Relaxed structures from a DFT study of these cases:
- a Ga vacancy with added H near the interface of Al2O3 on As-terminated In0.5Ga0.5As(001)
- a Ga vacancy near the interface of Al2O3 on As-terminated In0.5Ga0.5As(001)

They can include metastable forms and reference structures, such as a clean host or a free molecule. Learned potentials proposed many of the starting structures, and made any amorphous part.

A periodic cell (Al58As56Ga23H5In24O81, charge -2), relaxed in r2SCAN:
247
Lattice="11.849 0 0 0 11.7451 0 -0.5169 -0.4714 31.2563" pbc="T T T"
As 0.946 0.754 0.217
As 7.938 2.082 0.214
As 4.137 4.703 0.181
As 8.123 7.743 0.245
As 10.661 4.839 0.388
H 5.246 5.727 0.369
As 0.681 6.513 0.483
As 3.479 9.364 0.624
As 9.609 9.704 0.626
In 11.813 2.766 1.572
In 5.794 8.72 1.569
Ga 2.657 11.475 1.608
Ga 8.531 0.011 1.738
In 5.731 2.946 1.689
Ga 2.635 5.716 1.891
Ga 9.016 5.942 1.852
In 11.696 8.617 1.891
As 4.117 1.307 3.013
As 10.093 1.387 3.103
As 7.399 4.425 3.109
As 4.193 7.182 3.18
As 7.267 10.182 3.202
As 1.434 4.128 3.295
As 1.403 10.138 3.306
As 10.145 7.284 3.513
Ga 8.704 2.834 4.585
Ga 2.863 2.735 4.686
In 5.732 5.724 4.711
Ga 2.815 8.633 4.684
In 11.598 11.628 4.688
In 5.673 11.671 4.655
In 11.743 5.657 4.797
Ga 8.663 8.756 4.78
As 1.431 1.316 6.126
As 7.341 1.369 6.087
As 4.144 10.141 6.131
As 4.191 4.2 6.175
As 10.046 4.227 6.155
As 1.47 7.192 6.193
As 7.299 7.238 6.173
As 10.049 10.183 6.213
Ga 8.683 -0.085 7.633
In 11.691 2.793 7.64
Ga 2.82 5.696 7.638
Ga 8.707 5.755 7.613
Ga 2.768 11.579 7.604
In 5.79 2.773 7.682
In 5.722 8.703 7.681
In 11.67 8.664 7.664
As 4.17 1.25 9.076
As 10.073 1.337 9.094
As 1.411 4.29 9.101
As 7.377 4.297 9.104
As 4.117 7.204 9.095
As 10.054 7.19 9.112
As 1.413 10.17 9.092
As 7.344 10.187 9.109
Ga 2.769 2.727 10.476
In 11.665 -0.123 10.6
Ga 8.77 2.84 10.58
In 5.769 5.794 10.555
Ga 2.672 8.622 10.593
Ga 8.7 8.704 10.596
In 5.762 -0.156 10.669
In -0.137 5.819 10.658
As 4.332 4.041 11.876
As 1.402 1.396 12.033
As 4.18 10.018 12.015
As 7.406 1.388 12.051
As 10.146 4.222 12.086
As 1.581 7.077 12.112
As 7.3 7.253 12.071
As 10.114 10.131 12.075
H 3.391 4.897 12.685
Ga 2.811 -0.175 13.332
Ga 8.688 5.711 13.422
In -0.075 8.571 13.445
Ga 8.791 -0.059 13.514
In 5.841 2.772 13.655
In -0.051 2.878 13.728
In 5.617 8.526 13.736
As 1.448 10.218 14.844
As 4.104 1.241 14.865
As 3.767 6.932 14.851
As 10.034 7.117 14.879
As 7.409 10.21 14.872
As 10.167 1.338 15.138
As 7.316 4.444 15.088
As 1.564 4.279 15.24
Ga 8.806 8.744 16.308
Ga 2.902 8.765 16.259
In 5.647 -0.244 16.355
Ga 8.721 2.929 16.447
Ga 2.66 2.46 16.525
In -0.255 5.703 16.478
In 5.402 5.75 16.536
In -0.085 11.471 16.63
As 0.757 7.944 17.511
As 6.586 7.953 17.521
H 8.45 0.313 17.713
As 7.342 1.349 17.727
As 4.55 3.43 17.831
As 2.132 0.458 17.863
As 10.638 9.422 17.936
As 4.704 9.604 17.915
As 9.963 4.522 18.249
H 1.072 7.659 18.97
Al 2.97 3.975 19.427
O 9.597 -0.253 19.753
Al -0.197 3.75 19.843
O 1.374 4.683 19.752
O 6.87 5.89 19.841
Al 6.912 7.836 19.903
O -0.013 1.961 19.965
Al 8.625 5.698 19.963
Al 1.565 1.052 20.104
Al 7.471 1.736 20.137
O 6.938 9.594 20.22
O 4.497 0.405 20.33
O 8.765 7.472 20.412
Al 10.396 1.045 20.489
O 9.129 2.323 20.524
Al 8.309 10.666 20.515
Al 5.574 10.816 20.519
Al 4.516 2.056 20.617
O 3.794 5.183 20.559
O 2.696 2.531 20.697
O 6.153 2.826 20.684
O 7.098 0.169 20.898
Al 5.459 5.744 20.873
Al 2.106 5.86 21.03
O 5.438 7.508 21.09
O 1.121 -0.086 21.34
O 2.61 7.536 21.407
O 11.14 3.855 21.589
O 8.742 4.955 21.603
O 0.362 6.401 21.604
Al 9.835 8.251 21.649
O -0.317 8.903 21.852
O 9.119 9.877 21.885
Al 9.329 3.319 22.007
Al 4.132 8.328 21.986
O 4.703 10.047 21.972
O 10.484 0.738 22.28
O 4.433 2.687 22.447
Al 6.186 3.327 22.435
O 6.237 5.135 22.411
Al 1.064 7.858 22.393
Al 0.637 10.406 22.383
O 1.977 4.772 22.489
Al 2.705 3.181 22.619
Al 0.179 4.986 22.615
O 7.801 2.558 22.66
Al 7.925 5.905 22.9
O 9.287 7.167 22.987
O 1.914 9.402 23.045
Al 9.735 10.879 23.197
Al 11.419 1.854 23.309
O 1.242 2.436 23.276
Al 4.786 10.992 23.525
O 5.884 0.75 23.743
O 10.101 2.996 23.672
O 4.095 7.729 23.702
O 11.395 10.73 23.829
O 8.461 0.022 24.006
Al 7.465 1.482 24.008
O 3.523 0.528 24.082
O 1.232 7.292 24.091
O 7.087 7.061 24.224
O 6.111 3.155 24.302
O 11.436 5.172 24.304
O 6.121 10.004 24.332
Al 4.624 1.961 24.389
O 8.315 4.864 24.373
Al 2.58 8.568 24.549
O 9.049 9.432 24.538
O 3.224 3.301 24.583
Al 8.808 7.713 24.619
Al 5.389 7.191 24.76
O 3.759 9.982 24.824
Al 9.953 4.295 24.882
Al 7.7 10.437 24.93
O -0.017 1.413 24.992
Al 6.674 4.64 25.074
Al 1.545 2.413 25.16
O 5.111 5.488 25.248
Al 0.828 6.052 25.309
Al -0.127 -0.268 25.389
Al 3.017 -0.281 25.638
O 7.897 1.669 25.799
Al 3.603 4.612 25.772
O 2.494 5.91 25.928
O 1.356 10.752 25.93
O 9.568 6.961 25.958
Al 5.303 9.858 25.953
O 4.932 1.977 26.235
O 0.991 3.714 26.198
O 2.452 1.316 26.254
O 5.318 8.1 26.293
O 2.243 8.447 26.312
O 9.862 3.46 26.436
O 10.326 0.052 26.474
Al 9.524 1.672 26.587
O 7.091 10.261 26.569
Al 6.546 2.341 26.734
O 6.819 4.104 26.727
O 0.309 6.701 26.888
O 4.406 11.12 26.854
Al 10.604 7.541 27.223
O 11.151 9.245 27.253
Al 1.145 9.562 27.33
O 3.507 3.86 27.427
Al 3.501 2.039 27.504
Al 2.153 6.986 27.457
Al 1.111 3.667 27.942
Al 5.209 7.626 28.025
Al 10.623 10.82 27.974
O 3.84 6.533 28.237
Al 7.68 10.026 28.231
Al 9.695 3.713 28.287
Al 6.76 4.853 28.321
O 9.377 1.938 28.36
O 6.892 2.029 28.402
O 6.593 6.588 28.401
O 8.395 8.474 28.361
O 0.46 11.129 28.368
O 1.845 2.135 28.587
Al 4.745 11.224 28.618
O 11.359 4.109 28.655
O 8.466 4.918 28.741
O 1.689 5.295 28.681
O 1.775 8.447 28.65
O 9.041 11.12 28.693
O 10.348 6.762 28.82
O 4.704 9.164 28.762
O 4.448 1.344 28.877
Al 3.622 4.893 28.953
O 6.539 11.18 28.988
Al 8.443 6.868 29.081
Al 7.993 0.814 29.186
O 5.426 4.106 29.188
O 2.972 11.041 29.161
Al 1.551 0.466 29.332
Al -0.081 5.732 29.338
Al 3.063 9.279 29.573
Al 5.665 2.362 29.681
H 9.528 9.43 30.454

A periodic cell (Al58As56Ga23H5In24O81, charge -1, net moment 1 μB), relaxed in r2SCAN:
247
Lattice="11.849 0 0 0 11.7451 0 -0.5169 -0.4714 31.2563" pbc="T T T"
As 0.948 0.754 0.225
As 7.945 2.082 0.225
As 4.145 4.716 0.194
As 8.131 7.749 0.253
As 10.674 4.853 0.397
H 5.257 5.739 0.372
As 0.695 6.524 0.49
As 3.487 9.37 0.632
As 9.618 9.711 0.631
In -0.023 2.775 1.57
In 5.808 8.731 1.565
Ga 2.67 11.485 1.607
Ga 8.542 0.019 1.741
In 5.739 2.958 1.689
Ga 2.647 5.73 1.902
Ga 9.027 5.953 1.858
In 11.711 8.629 1.889
As 4.129 1.318 3.015
As 10.106 1.399 3.105
As 7.411 4.433 3.111
As 4.208 7.2 3.186
As 7.278 10.189 3.206
As 1.446 4.134 3.299
As 1.417 10.15 3.307
As 10.16 7.296 3.514
In 5.686 -0.063 4.649
Ga 8.718 2.846 4.583
Ga 2.878 2.745 4.686
In 5.746 5.734 4.707
Ga 2.833 8.654 4.685
In 11.613 11.64 4.68
In 11.751 5.662 4.791
Ga 8.679 8.767 4.774
As 1.447 1.321 6.127
As 7.356 1.377 6.086
As 4.16 10.163 6.142
As 4.204 4.216 6.176
As 10.057 4.237 6.161
As 1.484 7.203 6.18
As 7.32 7.245 6.169
As 10.064 10.197 6.21
Ga 8.701 -0.071 7.625
In 11.706 2.795 7.626
Ga 2.825 5.716 7.627
Ga 8.715 5.766 7.615
In 11.693 8.678 7.639
Ga 2.794 11.61 7.619
In 5.807 2.786 7.671
In 5.747 8.714 7.662
As 4.181 1.306 9.098
As 10.092 1.343 9.093
As 1.439 4.278 9.083
As 7.385 4.302 9.107
As 4.17 7.193 9.076
As 10.081 7.209 9.102
As 1.431 10.174 9.09
As 7.364 10.195 9.101
Ga 2.747 8.624 10.532
In -0.156 -0.107 10.594
In 5.781 -0.12 10.63
Ga 2.852 2.838 10.554
Ga 8.776 2.845 10.566
In 5.699 5.687 10.597
In -0.14 5.759 10.604
Ga 8.719 8.708 10.576
As 1.422 1.422 12.014
As 7.387 1.427 12.043
As 1.525 7.137 12.029
As 7.317 7.215 12.002
As 4.185 10.058 11.983
As 10.147 4.223 12.089
As 4.061 4.327 12.079
As 10.117 10.153 12.061
Ga 2.813 -0.142 13.317
Ga 8.689 5.721 13.413
Ga 8.797 -0.005 13.518
In 5.722 2.877 13.539
In -0.109 8.586 13.495
In 5.772 8.66 13.58
In -0.032 2.883 13.709
H 3.125 6.614 14.047
As 4.117 1.26 14.837
As 1.43 10.254 14.823
As 10.029 7.105 14.896
As 7.444 10.256 14.893
As 7.313 4.406 15.045
As 10.175 1.367 15.14
As 4.069 7.21 15.066
As 1.563 4.284 15.234
Ga 8.804 8.742 16.314
In 5.645 -0.211 16.351
Ga 2.813 8.916 16.36
Ga 2.647 2.449 16.486
Ga 8.71 2.925 16.453
In -0.264 5.671 16.49
In -0.104 -0.25 16.633
In 5.512 5.622 16.635
As 0.729 7.941 17.522
As 6.558 7.946 17.504
H 8.447 0.318 17.72
As 7.337 1.35 17.746
As 4.527 3.39 17.82
As 2.128 0.459 17.855
As 10.627 9.44 17.943
As 4.673 9.641 17.911
As 9.949 4.517 18.258
H 1.073 7.699 18.98
Al 2.967 3.963 19.44
O 9.591 -0.249 19.75
O 1.372 4.676 19.749
O 6.856 5.89 19.829
Al -0.201 3.748 19.851
Al 6.9 7.839 19.897
O -0.016 1.959 19.961
Al 8.611 5.7 19.972
Al 1.559 1.049 20.106
Al 7.464 1.738 20.166
O 6.928 9.607 20.186
O 4.499 0.393 20.324
O 8.749 7.477 20.408
Al 10.392 1.044 20.498
O 9.126 2.325 20.527
O 3.792 5.179 20.55
Al 8.309 10.666 20.515
Al 5.586 10.824 20.562
Al 4.504 2.031 20.673
O 2.701 2.519 20.69
O 6.13 2.819 20.693
O 7.101 0.167 20.924
Al 5.453 5.749 20.876
Al 2.102 5.855 21.033
O 5.433 7.515 21.083
O 1.118 -0.099 21.328
O 2.61 7.531 21.405
O 11.131 3.86 21.589
O 8.727 4.956 21.607
O 0.362 6.397 21.602
Al 9.828 8.247 21.653
O -0.324 8.899 21.851
O 9.109 9.871 21.882
Al 9.324 3.322 22.014
Al 4.126 8.327 21.995
O 4.71 10.045 21.987
O 10.483 0.734 22.283
Al 6.177 3.331 22.448
O 6.226 5.137 22.408
Al 1.06 7.856 22.393
Al 0.633 10.403 22.386
O 4.42 2.68 22.462
O 1.973 4.767 22.488
Al 0.174 4.985 22.621
O 7.791 2.555 22.656
Al 2.698 3.183 22.664
Al 7.914 5.905 22.912
O 9.281 7.163 22.988
O 1.914 9.398 23.041
Al 9.725 10.859 23.211
Al 11.406 1.846 23.326
O 1.229 2.43 23.288
Al 4.783 10.986 23.547
O 5.879 0.748 23.743
O 10.093 2.996 23.675
O 4.092 7.723 23.705
O 11.393 10.726 23.831
O 8.458 0.021 24.009
Al 7.461 1.479 24.012
O 3.52 0.522 24.093
O 1.227 7.29 24.09
O 7.083 7.065 24.222
O 6.104 3.154 24.306
O 11.432 5.169 24.309
O 6.12 10.005 24.347
Al 4.622 1.952 24.408
O 8.305 4.86 24.38
O 9.046 9.435 24.531
O 3.216 3.297 24.59
Al 8.804 7.714 24.621
Al 2.575 8.565 24.556
Al 5.385 7.187 24.767
O 3.756 9.975 24.833
Al 9.948 4.294 24.891
Al 7.699 10.44 24.944
O -0.031 1.405 25.006
Al 6.67 4.629 25.092
Al 1.53 2.402 25.179
O 5.109 5.483 25.254
Al 0.819 6.059 25.314
Al -0.136 -0.279 25.398
Al 3.012 -0.289 25.651
O 7.89 1.665 25.803
Al 3.597 4.609 25.783
O 2.484 5.904 25.93
O 1.351 10.744 25.934
O 9.566 6.961 25.957
Al 5.303 9.851 25.968
O 4.93 1.972 26.245
O 0.982 3.703 26.212
O 2.449 1.31 26.264
O 5.317 8.092 26.3
O 2.236 8.44 26.316
O 9.854 3.455 26.441
O 10.313 0.039 26.479
Al 9.519 1.665 26.593
O 7.093 10.253 26.581
O 6.814 4.094 26.741
Al 6.544 2.33 26.75
O 0.301 6.699 26.895
O 4.406 11.116 26.861
Al 10.594 7.538 27.232
O 11.145 9.241 27.258
Al 1.139 9.555 27.337
O 3.505 3.854 27.433
Al 3.496 2.035 27.517
Al 2.147 6.98 27.464
Al 1.103 3.66 27.955
Al 5.205 7.618 28.034
Al 10.617 10.814 27.983
O 3.834 6.526 28.24
Al 7.678 10.017 28.245
Al 9.689 3.706 28.293
Al 6.755 4.846 28.335
O 9.374 1.931 28.364
O 6.89 2.018 28.415
O 6.589 6.582 28.413
O 8.397 8.465 28.364
O 0.455 11.124 28.372
O 1.843 2.131 28.596
Al 4.743 11.218 28.627
O 11.352 4.102 28.665
O 1.683 5.288 28.689
O 1.771 8.441 28.656
O 9.039 11.112 28.707
O 8.462 4.91 28.753
O 10.343 6.754 28.827
O 4.7 9.158 28.766
O 4.445 1.338 28.887
Al 3.615 4.888 28.961
O 6.536 11.172 28.999
Al 8.44 6.86 29.09
Al 7.993 0.806 29.197
O 5.42 4.095 29.198
O 2.967 11.034 29.164
Al 1.547 0.46 29.337
Al -0.087 5.725 29.349
Al 3.059 9.273 29.577
Al 5.662 2.353 29.692
H 9.533 9.435 30.458

A periodic cell (Al58As56Ga23H5In24O81, charge -1, net moment 1 μB), relaxed in r2SCAN:
247
Lattice="11.849 0 0 0 11.7451 0 -0.5169 -0.4714 31.2563" pbc="T T T"
As 0.956 0.746 0.228
As 7.946 2.072 0.221
As 4.151 4.706 0.191
As 8.139 7.742 0.256
As 10.685 4.851 0.401
H 5.26 5.733 0.365
As 0.705 6.521 0.491
As 3.498 9.363 0.631
As 9.627 9.705 0.631
In -0.014 2.769 1.571
In 5.819 8.725 1.565
Ga 2.679 11.478 1.608
Ga 8.55 0.012 1.743
In 5.749 2.953 1.69
Ga 2.659 5.722 1.902
Ga 9.038 5.949 1.863
In 11.719 8.624 1.892
As 4.14 1.313 3.017
As 10.115 1.391 3.108
As 7.424 4.427 3.116
As 4.226 7.19 3.188
As 7.29 10.179 3.212
As 1.457 4.127 3.3
As 1.429 10.143 3.31
As 10.171 7.292 3.52
In 5.699 -0.067 4.649
Ga 8.73 2.839 4.586
Ga 2.889 2.739 4.688
In 5.769 5.734 4.717
Ga 2.844 8.64 4.679
In 11.625 11.634 4.685
In 11.768 5.66 4.791
Ga 8.692 8.761 4.785
As 1.459 1.316 6.136
As 7.368 1.372 6.089
As 4.173 10.146 6.131
As 4.216 4.216 6.177
As 10.076 4.234 6.159
As 1.496 7.199 6.187
As 7.348 7.235 6.194
As 10.082 10.188 6.219
Ga 8.713 -0.078 7.626
In 11.715 2.795 7.633
Ga 2.843 5.714 7.628
Ga 8.762 5.758 7.635
Ga 2.802 11.577 7.605
In 5.817 2.786 7.667
In 5.76 8.713 7.667
In 11.703 8.666 7.658
As 4.201 1.262 9.066
As 10.1 1.342 9.093
As 1.45 4.289 9.093
As 7.406 4.301 9.102
As 4.156 7.212 9.089
As 1.439 10.166 9.105
As 7.383 10.186 9.103
As 10.129 7.191 9.156
Ga 2.795 2.725 10.466
In 5.798 5.795 10.546
In -0.161 -0.115 10.598
In 5.81 -0.127 10.636
Ga 8.794 2.847 10.569
Ga 2.785 8.673 10.576
Ga 8.731 8.707 10.593
In -0.072 5.753 10.694
As 4.338 4.057 11.86
As 1.404 1.421 12.024
As 7.429 1.406 12.044
As 4.221 10.082 12.007
As 10.151 4.224 12.101
As 1.558 7.226 12.134
As 7.318 7.266 12.057
As 10.116 10.154 12.07
H 3.39 4.893 12.682
Ga 2.812 -0.139 13.312
Ga 8.687 5.725 13.415
Ga 8.793 -0.035 13.524
In -0.134 8.643 13.538
In 5.84 2.776 13.633
In -0.063 2.873 13.738
In 5.66 8.587 13.688
As 4.098 1.262 14.849
As 3.764 7.027 14.762
As 1.429 10.291 14.838
As 10.013 7.116 14.901
As 7.406 10.243 14.884
As 7.304 4.452 15.063
As 10.145 1.359 15.158
As 1.542 4.304 15.213
Ga 2.851 8.814 16.219
Ga 8.775 8.751 16.31
In 5.616 -0.227 16.359
Ga 2.644 2.491 16.491
Ga 8.691 2.948 16.469
In -0.266 5.697 16.493
In 5.36 5.726 16.485
In -0.106 -0.239 16.653
As 6.522 7.942 17.476
As 0.742 7.954 17.49
H 8.416 0.331 17.714
As 7.304 1.362 17.741
As 2.13 0.491 17.849
As 4.523 3.475 17.77
As 10.624 9.433 17.93
As 4.638 9.597 17.865
As 9.95 4.519 18.251
H 1.095 7.705 18.946
Al 2.972 3.961 19.427
O 9.584 -0.25 19.736
O 1.371 4.667 19.748
Al -0.204 3.746 19.845
O 6.849 5.887 19.816
Al 6.884 7.831 19.873
O -0.026 1.957 19.963
Al 8.604 5.698 19.96
Al 1.552 1.051 20.099
Al 7.449 1.735 20.158
O 6.917 9.602 20.163
O 4.493 0.378 20.317
O 8.74 7.475 20.393
Al 10.38 1.043 20.488
O 9.112 2.322 20.519
Al 8.303 10.659 20.496
O 3.787 5.17 20.555
Al 5.586 10.817 20.564
Al 4.491 2.006 20.704
O 2.706 2.517 20.687
O 6.107 2.807 20.694
O 7.097 0.159 20.918
Al 5.447 5.743 20.864
Al 2.098 5.848 21.029
O 5.426 7.51 21.072
O 1.118 -0.099 21.324
O 2.604 7.525 21.402
O 11.123 3.859 21.583
O 8.719 4.953 21.596
O 0.355 6.394 21.595
Al 9.821 8.243 21.639
O -0.33 8.896 21.844
O 9.101 9.867 21.869
Al 9.316 3.319 22.004
Al 4.121 8.319 21.989
O 4.709 10.037 21.986
O 10.475 0.73 22.273
Al 6.17 3.329 22.445
O 6.22 5.133 22.4
Al 1.054 7.852 22.387
Al 0.629 10.4 22.377
O 4.411 2.667 22.475
O 1.963 4.765 22.489
O 7.783 2.553 22.649
Al 0.164 4.985 22.615
Al 2.69 3.184 22.666
Al 7.908 5.901 22.902
O 9.274 7.16 22.976
O 1.908 9.394 23.037
Al 9.719 10.856 23.197
Al 11.4 1.839 23.317
O 1.225 2.422 23.285
Al 4.779 10.979 23.546
O 5.876 0.743 23.74
O 10.086 2.99 23.666
O 4.087 7.718 23.7
O 11.386 10.724 23.821
O 8.454 0.016 24.003
Al 7.457 1.474 24.005
O 3.517 0.515 24.092
O 1.221 7.286 24.085
O 7.078 7.058 24.217
O 6.1 3.151 24.304
O 11.426 5.165 24.304
O 6.116 10 24.345
Al 4.616 1.947 24.404
O 8.301 4.857 24.371
Al 2.569 8.559 24.55
O 9.042 9.429 24.521
O 3.208 3.293 24.59
Al 8.801 7.708 24.612
Al 5.381 7.182 24.762
O 3.752 9.968 24.831
Al 9.942 4.288 24.882
Al 7.697 10.435 24.939
O -0.041 1.401 25
Al 6.667 4.628 25.087
Al 1.522 2.397 25.177
O 5.104 5.478 25.251
Al 0.814 6.054 25.309
Al -0.142 -0.285 25.39
Al 3.007 -0.296 25.647
O 7.888 1.66 25.797
Al 3.593 4.605 25.78
O 2.479 5.899 25.927
O 1.344 10.739 25.93
O 9.562 6.959 25.953
Al 5.3 9.845 25.966
O 4.926 1.968 26.241
O 0.974 3.697 26.21
O 2.444 1.304 26.261
O 5.315 8.086 26.297
O 2.231 8.435 26.312
O 9.85 3.451 26.434
O 10.309 0.031 26.474
Al 9.518 1.659 26.584
O 7.092 10.247 26.578
Al 6.541 2.327 26.743
O 6.813 4.091 26.736
O 0.298 6.693 26.891
O 4.402 11.11 26.858
Al 10.591 7.532 27.228
O 11.142 9.235 27.257
Al 1.135 9.55 27.334
O 3.501 3.849 27.43
Al 3.492 2.029 27.512
Al 2.143 6.975 27.46
Al 1.099 3.653 27.953
Al 5.203 7.612 28.03
Al 10.615 10.808 27.978
O 3.831 6.52 28.237
Al 7.676 10.011 28.241
Al 9.686 3.701 28.282
Al 6.753 4.841 28.331
O 9.371 1.925 28.356
O 6.887 2.014 28.409
O 6.587 6.576 28.414
O 8.395 8.46 28.365
O 0.452 11.119 28.372
O 1.84 2.124 28.594
Al 4.741 11.213 28.624
O 11.348 4.095 28.664
O 1.68 5.28 28.689
O 1.77 8.436 28.653
O 9.037 11.107 28.704
O 8.46 4.903 28.751
O 10.341 6.748 28.825
O 4.699 9.152 28.762
O 4.442 1.332 28.883
Al 3.612 4.882 28.957
O 6.534 11.167 28.995
Al 8.439 6.855 29.088
Al 7.99 0.801 29.189
O 5.418 4.09 29.193
O 2.966 11.028 29.163
Al 1.546 0.454 29.335
Al -0.091 5.716 29.35
Al 3.059 9.267 29.574
Al 5.66 2.348 29.686
H 9.542 9.427 30.458

A periodic cell (Al58As56Ga23H5In24O81), relaxed in r2SCAN:
247
Lattice="11.849 0 0 0 11.7451 0 -0.5169 -0.4714 31.2563" pbc="T T T"
As 0.971 0.741 0.246
As 7.956 2.066 0.226
As 4.169 4.712 0.206
As 8.164 7.747 0.274
As 10.729 4.88 0.423
H 5.278 5.742 0.357
As 0.75 6.547 0.512
As 3.527 9.369 0.642
As 9.655 9.71 0.639
In 0.02 2.78 1.575
In 5.855 8.737 1.567
Ga 2.711 11.487 1.613
In 5.78 2.968 1.7
Ga 8.579 0.018 1.754
Ga 2.698 5.733 1.926
Ga 9.072 5.965 1.881
In 11.751 8.646 1.906
As 4.173 1.325 3.03
As 10.151 1.402 3.118
As 7.463 4.437 3.129
As 4.275 7.206 3.204
As 7.327 10.181 3.23
As 1.492 4.13 3.315
As 1.469 10.16 3.325
As 10.21 7.306 3.535
Ga 8.771 2.852 4.593
In 5.737 -0.056 4.651
Ga 2.93 2.748 4.703
In 5.83 5.758 4.735
Ga 2.887 8.654 4.682
In 11.67 11.656 4.697
In -0.039 5.672 4.794
Ga 8.739 8.773 4.803
As 7.41 1.381 6.091
As 4.216 10.153 6.14
As 1.506 1.323 6.172
As 4.256 4.246 6.182
As 10.126 4.247 6.174
As 1.536 7.216 6.19
As 7.424 7.238 6.237
As 10.138 10.197 6.235
Ga 8.762 -0.065 7.618
In 5.863 2.811 7.647
Ga 2.888 5.748 7.627
Ga 2.85 11.564 7.627
In -0.088 2.819 7.65
Ga 8.854 5.765 7.682
In -0.094 8.672 7.674
In 5.81 8.725 7.666
As 4.248 1.285 9.047
As 10.147 1.35 9.093
As 1.513 4.322 9.112
As 7.458 4.306 9.104
As 4.206 7.23 9.102
As 7.444 10.189 9.094
As 10.257 7.187 9.245
As 1.491 10.142 9.155
Ga 2.841 2.731 10.449
In 5.843 5.794 10.531
In -0.122 -0.108 10.596
In 5.894 -0.071 10.584
Ga 8.85 2.861 10.555
Ga 2.907 8.701 10.626
Ga 8.785 8.71 10.585
In 0.08 5.728 10.83
As 4.39 4.046 11.838
As 7.495 1.419 12.039
As 1.411 1.468 12.004
As 7.343 7.285 12.035
As 4.278 10.2 11.976
As 10.175 4.242 12.121
As 10.151 10.156 12.063
As 1.802 7.274 12.383
H 3.438 4.848 12.685
Ga 2.812 -0.081 13.28
Ga 8.692 5.747 13.401
Ga 8.818 -0.042 13.525
In 5.865 2.752 13.605
In -0.125 8.67 13.561
In 5.683 8.668 13.59
In -0.085 2.857 13.75
As 3.649 7.147 14.537
As 4.097 1.284 14.831
As 1.357 10.412 14.794
As 10.018 7.118 14.891
As 7.393 10.266 14.881
As 7.293 4.456 15.023
As 10.107 1.373 15.181
As 1.505 4.296 15.21
Ga 2.739 8.89 16.095
Ga 8.752 8.744 16.267
In 5.572 -0.227 16.351
In 5.318 5.678 16.415
Ga 2.614 2.481 16.461
Ga 8.643 2.958 16.493
In 11.553 5.679 16.501
In -0.157 -0.207 16.681
As 6.432 7.92 17.387
As 0.707 7.963 17.434
H 8.368 0.341 17.713
As 4.472 3.505 17.708
As 4.516 9.555 17.745
As 2.11 0.482 17.835
As 7.248 1.364 17.758
As 10.586 9.425 17.906
As 9.918 4.513 18.252
H 1.134 7.782 18.88
Al 2.957 3.946 19.427
O 9.572 -0.249 19.709
O 1.353 4.654 19.742
Al -0.224 3.743 19.844
O 6.81 5.89 19.778
Al 6.832 7.83 19.821
Al 8.564 5.701 19.95
O -0.047 1.956 19.952
Al 1.527 1.047 20.085
O 6.878 9.618 20.083
Al 7.42 1.73 20.184
O 4.503 0.343 20.301
O 8.695 7.482 20.366
Al 10.358 1.042 20.482
O 9.088 2.32 20.513
O 3.767 5.16 20.543
Al 8.297 10.645 20.459
O 2.707 2.492 20.642
Al 5.612 10.827 20.639
O 6.05 2.78 20.7
Al 4.453 1.951 20.766
Al 5.42 5.746 20.848
O 7.11 0.145 20.953
Al 2.078 5.838 21.023
O 5.397 7.519 21.041
O 1.104 -0.107 21.308
O 2.586 7.515 21.396
O 11.095 3.864 21.576
O 8.681 4.952 21.581
O 0.337 6.387 21.586
Al 9.794 8.232 21.622
O -0.354 8.889 21.832
O 9.072 9.856 21.843
Al 9.292 3.321 21.998
Al 4.099 8.312 21.991
O 4.712 10.026 22.008
O 10.455 0.722 22.262
Al 6.136 3.33 22.448
O 6.188 5.132 22.379
Al 1.034 7.847 22.378
Al 0.611 10.395 22.366
O 4.37 2.648 22.494
O 1.941 4.76 22.487
O 7.752 2.549 22.633
Al 0.14 4.983 22.613
Al 2.669 3.196 22.735
Al 7.878 5.897 22.898
O 9.251 7.151 22.959
O 1.895 9.389 23.025
Al 9.692 10.835 23.186
Al 11.371 1.826 23.322
O 1.198 2.412 23.299
Al 4.762 10.966 23.575
O 5.856 0.739 23.728
O 10.061 2.985 23.658
O 4.071 7.707 23.697
O 11.365 10.715 23.808
O 8.438 0.008 23.997
Al 7.441 1.466 23.996
O 3.502 0.501 24.108
O 1.199 7.285 24.077
O 7.058 7.056 24.205
O 6.075 3.148 24.299
O 11.407 5.158 24.303
Al 4.601 1.933 24.42
O 8.276 4.85 24.364
O 6.104 10.001 24.365
O 9.025 9.422 24.499
O 3.185 3.287 24.605
Al 8.786 7.7 24.602
Al 2.548 8.553 24.551
Al 5.363 7.172 24.764
O 3.735 9.952 24.84
Al 9.921 4.283 24.88
O -0.077 1.382 25.006
Al 7.69 10.432 24.952
Al 6.649 4.614 25.098
Al 1.486 2.374 25.201
O 5.088 5.468 25.256
Al 0.789 6.062 25.307
Al -0.17 -0.31 25.386
Al 2.988 -0.313 25.662
O 7.868 1.651 25.79
Al 3.575 4.599 25.796
O 2.45 5.884 25.926
O 9.546 6.956 25.945
O 1.322 10.724 25.928
Al 5.293 9.83 25.984
O 4.913 1.958 26.248
O 0.945 3.67 26.229
O 2.427 1.288 26.272
O 5.305 8.07 26.301
O 2.211 8.42 26.314
O 9.829 3.44 26.427
O 10.282 0.006 26.472
Al 9.504 1.644 26.576
O 7.09 10.229 26.59
O 6.801 4.077 26.744
Al 6.53 2.312 26.753
O 0.276 6.688 26.889
O 4.392 11.099 26.865
Al 10.568 7.521 27.237
O 11.126 9.222 27.263
Al 1.117 9.535 27.339
O 3.485 3.837 27.438
Al 3.475 2.017 27.525
Al 2.118 6.96 27.466
Al 1.078 3.638 27.968
Al 5.189 7.593 28.035
Al 10.601 10.796 27.983
O 3.814 6.503 28.235
O 9.358 1.909 28.348
Al 9.671 3.685 28.275
Al 6.741 4.827 28.342
Al 7.67 9.992 28.255
O 6.877 1.997 28.416
O 6.574 6.562 28.43
O 8.394 8.44 28.369
O 0.438 11.11 28.377
O 1.83 2.112 28.606
Al 4.731 11.2 28.632
O 11.327 4.075 28.677
O 1.659 5.265 28.7
O 1.758 8.424 28.659
O 9.028 11.09 28.718
O 8.448 4.884 28.764
O 10.33 6.728 28.835
O 4.689 9.136 28.761
O 4.432 1.318 28.891
Al 3.595 4.87 28.966
O 6.525 11.151 29.004
Al 8.432 6.839 29.102
Al 7.983 0.785 29.193
O 5.405 4.072 29.197
O 2.954 11.013 29.165
Al 1.537 0.439 29.341
Al -0.115 5.691 29.381
Al 3.05 9.252 29.576
Al 5.651 2.333 29.693
H 9.571 9.425 30.466
